Computed values

Task: estimate the r²SCAN result for RhPd$_{2}$Cu (P4/mmm, tetragonal).
Answer: magnetic moment per atom 0.46 μB per atom

Q: What does r2SCAN+rVV10 give for Ba$_{2}$Sr$_{4}$Bi$_{3}$F$_{2}$ (I4/mmm, tetragonal)?
A: The magnetic moment per atom is 0.06 μB per atom.

Q: What does r²SCAN give for Rb$_{2}$PaO$_{4}$ (I4/mmm, tetragonal)?
A: The magnetic moment per atom is 0.14 μB per atom.

Q: What does r²SCAN give for NiRhS4 (P21/c)?
A: The magnetic moment per atom is 0.00 μB per atom.

Task: estimate the r²SCAN result for LaAl$_{12}$O$_{19}$ (P6$_{3}$mc, hexagonal).
Answer: magnetic moment per atom 0.02 μB per atom

Task: estimate the r²SCAN result for Sc$_{2}$Co$_{2}$In (Immm, orthorhombic).
Answer: magnetic moment per atom 0.00 μB per atom

Task: estimate the r2SCAN+U result for Pu$_{2}$SiO$_{5}$ (C2/c, monoclinic).
Answer: magnetic moment per atom 0.00 μB per atom

Q: What does r²SCAN give for Li$_{3}$Y$_{2}$NpS$_{6}$ (C2/m, monoclinic)?
A: The magnetic moment per atom is 0.00 μB per atom.

Q: What does r2SCAN+rVV10 give for Sr$_{4}$N$_{2}$Cl$_{5}$ (Immm, orthorhombic)?
A: The magnetic moment per atom is 0.00 μB per atom.

Q: What does r²SCAN give for La$_{2}$Fe$_{3}$Ge$_{5}$ (C2/m, monoclinic)?
A: The magnetic moment per atom is 0.00 μB per atom.

Q: What does r²SCAN give for Ca5Al2Sb (I4/mcm)?
A: The magnetic moment per atom is 0.23 μB per atom.

Q: What does r²SCAN give for V$_{6}$InSn (Pm-3, cubic)?
A: The magnetic moment per atom is 0.00 μB per atom.

Q: What does r²SCAN give for K$_{2}$ClF$_{6}$ (C2/m, monoclinic)?
A: The magnetic moment per atom is 0.00 μB per atom.

Task: estimate the r²SCAN result for K$_{2}$BiHgO$_{4}$ (C2, monoclinic).
Answer: magnetic moment per atom 0.00 μB per atom

Task: estimate the r²SCAN result for Pd$_{12}$Pt$_{6}$Sn (R-3, rhombohedral).
Answer: magnetic moment per atom 0.20 μB per atom

Task: estimate the r²SCAN result for NaTl$_{2}$IrO$_{6}$ (R3, rhombohedral).
Answer: magnetic moment per atom 0.20 μB per atom